Experiment gives GaAs (F-43m) an ionisation energy of 5.68 eV ((001) face, 4x6 reconstruction, work function plus Fermi level position). At the MS2 level, the (001) facet of SC16 gallium(III) arsenide in Pa-3, No. 205 (3.5 Å film) shows an ionization potential of 5.7 eV.

According to EAM (force field), TaPt4 in I4/m has an atomic volume of 16 Å³/atom.

At the SCAN+rVV10 level, AlMoB₄ in Immm, No. 71 shows a mean density of states in a window of roughly ±0.4 eV centred on EF of 0.259 states/eV per atom.

According to HSE, TlFrCl₃ in Fm-3m, No. 225 has an effective mass of electrons of 0.35 m0.

According to SevenNet-0+D3(BJ) (machine-learned potential), CuAgC8N6 in Cm has a formation energy of 0.4 eV per atom.

According to HSE, a neutral N antisite on the Li site (N_{Li}) (next to 4 Li, 4 N and 2 V) in lithium nitridovanadate (Li₇VN₄) in P4₂/nmc, No. 137 (48-atom cell) has a theoretical E_gap (HOMO-LUMO) of 1.809 eV.

At the r²SCAN level, a neutral missing Cu atom (V_{Cu}) in copper aluminate (CuAl₂O₄) in Fd-3m, No. 227 (28-atom cell) shows a mean outward relaxation of the nearest neighbours around the defect of 0.066 Å and a largest displacement magnitude among host-lattice atoms of 0.076 Å.

According to DFT-LDA, the (10-10) facet of D019 Ir₃W (19.0 Å film) (remark: doubtful) has a mean density of states in a window of roughly ±0.2 eV centred on EF of 0.669 states/eV per atom.

According to GGA-PBEsol, SnFrTe₃ in P-1, No. 2 (remark: doubtful: it relaxed to a cell whose proportions differ from the given one's by over 8%) has an effective mass of electrons of 0.60 m0.

In the lab, bulk LiLuF4 (scheelite, I41/a) shows a band gap of 10.4 eV (single crystal). At the HISS+SOC level, the (001) facet of tetragonal LLF (10.5 Å film) shows a theoretical energy gap of 9.9 eV.

At the r²SCAN level, Pt substituting for Ga in Nb2GaC MAX phase in P63/mmc (1 in 8) shows a unit cell dimension a of 3.146 Å, a lattice parameter c of 13.54 Å, an average nearest-neighbor distance at the 12-coordinate dopant site of 2.993 Å and a lattice volume change on a per-atom basis of 0.369 %.

At the GGA-PBEsol level, the (010) facet of TiVLiSe₄ in Cm, No. 8 (3.5 Å film) shows an ionization potential of 5.3 eV.

According to GGA-PBEsol, a thin (10-10)-oriented layer of SnFe₃ (about 9 Å thick, with Ge for the outermost Sn) has an average nearest-neighbor distance of 2.410 Å, a thickness between the outermost atoms of 7.344 Å and a substituent–host nearest-neighbor distance in the film of 2.501 Å.

At the GGA-PBEsol level, the (11-20) facet of Pd₂LaBaSb₂ in P-3m1, No. 164 (9.1 Å film) shows a work function φ of 3.5 eV.

According to PET-OMAD-S (machine-learned potential), BaSb₂P in C2/m, No. 12 has a Debye temperature from elastic wave velocities of 184.4 K.

According to vdW-DF-cx, a neutral Al antisite on the Mo site (Al_{Mo}) (site 3 of 3) in Al₄Cu₄Mo₃ in Cm, No. 8 (33-atom cell) has a mean density of states in a window of roughly ±0.4 eV centred on EF of 0.570 states/eV per atom.